Calculated properties

HSE06 gives SrAg4PbO4 in C2 ((010) in-plane biaxial strain of +3%) a calculated smallest direct gap of 3.028 eV.
r²SCAN gives Cd5ZnS5Se in P2 (under uniaxial strain of +3% in the [001] direction, other dimensions fixed) a calculated band gap of 1.42 eV.
SevenNet-0 (machine-learned potential) predicts that AlNO4 in P3_121 has an elastic constant C44 of 44.93 GPa, a Poisson's ratio (Hill average) of 0.261, a longitudinal speed of sound in a polycrystal of 6.227 km/s, a transverse speed of sound in a polycrystal of 3.543 km/s and an elastic Debye temperature of 534.9 K.
r²SCAN gives Ta3Ru3Ge2Si in P-6 (remark: doubtful: it includes the strain energy of another functional's geometry) a formation energy of -0.47 eV per atom.
MS2 predicts that a two-dimensional (2D) nanosheet of HfVSe4 has a work function of 5.57 eV.
PBE gives TiVC2 in R-3m a density of 5.324 g/cm³, a mean distance to the nearest neighbour of 2.112 Å, a lattice constant a of 3.001 Å, a lattice constant c of 14.74 Å and a mean distance from the Ti site to its 6 nearest neighbours of 2.148 Å.
GFN1-xTB (tight binding) predicts that spinel MgGa2O4 has an elastic Debye temperature of 419.8 K.
PBEsol gives Sn2GeSi3N8 in Pm ((001) in-plane biaxial strain of +2.4%) a longest distance from Sn to its first shell of neighbours of 2.057 Å and a strain normal to the (001) plane of -1.913 %.
MACE-MPA-0 (machine-learned potential) gives SnSrHf2O6 in Pmm2 a lowest optical phonon at the zone centre (negative if imaginary) of 49.02 cm⁻¹.
MACE-MPA-0 (machine-learned potential) predicts that LuTaO4 in P2/c (uniaxially strained by -1.5% along [100]) has an energy relative to the unstrained cell of 1.428 meV/atom and a uniaxial stress, positive in tension of -2.349 GPa.
SevenNet-0 (machine-learned potential) gives CsKH6GeO6 in R3 a volume of 11.5 Å³ per atom.
PET-OMat-S (machine-learned potential) gives In4NPAs2 in P-42m an elastic constant C44 of 34.61 GPa.
PBEsol gives a two-dimensional (2D) nanosheet of MoSeTe (isotropic in-plane strain of -2.4%) (remark: doubtful) an electron affinity of 4.17 eV.
r²SCAN predicts that 3C-SiC in F-43m has a calculated smallest direct gap of 5.048 eV. In the lab, it shows a smallest direct gap of 5.8 eV (3C, X5v-X1c critical point transition, assigned with band calculation, reflectivity).
PBE gives AlIn2Ga3N6 in Cm (uniaxially strained by +1.5% along [100]) an electron effective mass of 0.12 electron masses.
MACE-MPA-0 (machine-learned potential) predicts that CoPdNi2Si8 in Cm ((001) in-plane biaxial strain of +1.6%) has an energy relative to the unstrained cell of 3.374 meV/atom and a mean in-plane stress, positive in tension of 2.396 GPa.
r²SCAN predicts that BaSrCrBiSe6 in F-43m has a density of states within about 0.2 eV of the Fermi level of 0.779 states/eV per atom, a spin polarisation near the Fermi level of 25.80 % and a largest spin moment on one atom of 2.924 μB.
PBE gives simple cubic Bi a density of states within about 0.2 eV of the Fermi level of 0.577 states/eV per atom and a mean Fermi velocity of 16.40 10⁵ m/s.
rigid-ion Morse (force field) predicts that cubic SrSnO3 has an energy relative to the Pnma structure of 4.66 meV/atom.
PBE gives LiSi2 in P-3m1 a volume of 18.5 Å³ per atom.
PBE gives AlB3N2P2 in R3m (at 3 GPa) an electron effective mass of 0.41 electron masses.
PET-OMat-S+D3(BJ) (machine-learned potential) predicts that Cs2TiF6 in P-3m1 (+0.75% biaxial strain in the (0001) plane) has an energy relative to the unstrained cell of 0.326 meV/atom and a mean in-plane stress, positive in tension of 0.370 GPa.
PBE gives CoNiGeSi in P2_1 a formation energy of -0.33 eV per atom.
PBE gives PdNi3GeSi3 in Pm (-2% uniaxial strain along [010]) a density of states within about 0.2 eV of the Fermi level of 0.338 states/eV per atom, an energy relative to the unstrained cell of 0.915 meV/atom and a uniaxial stress, positive in tension of -0.828 GPa.
r²SCAN gives Pd2Si in Pnnm (external pressure of 10 GPa) a longest distance from Si to its first shell of neighbours of 2.774 Å and a change in volume of -6.210 %.
PBE+D3 gives In2GaAlO6 in P-6m2 a hole mass (harmonic mean over directions) of 1.841 m_e.
PBEsol predicts that PbVCO in P3m1 (strained +2.25% in shear between [1-100] and [0001]) has a mean distance to the nearest neighbour of 1.934 Å, a shortest distance from O to its first shell of neighbours of 1.643 Å and a longest distance from O to its first shell of neighbours of 1.643 Å.
rev-vdW-DF2 gives GeSi6C7 in R3m a formation energy of 0.63 eV per atom.
r²SCAN predicts that SnGe in I-4m2 (+2.4% biaxial strain in the (001) plane) has a strain normal to the (001) plane of -2.109 %.
HSE06@PBE gives BaSrHf2O6 in P4/mmm ((001) in-plane biaxial strain of -1.5%) a calculated smallest direct gap of 5.671 eV.
r2SCAN+D4 predicts that In3AlAs3Bi in Amm2 has a lowest optical phonon at the zone centre (negative if imaginary) of 15.05 cm⁻¹.
PBEsol gives a two-dimensional (2D) nanosheet of InGaSe2 (uniaxial Δa/a0 = +1.6%, with a the shortest lattice vector) (remark: doubtful) an ionization energy of 5.84 eV.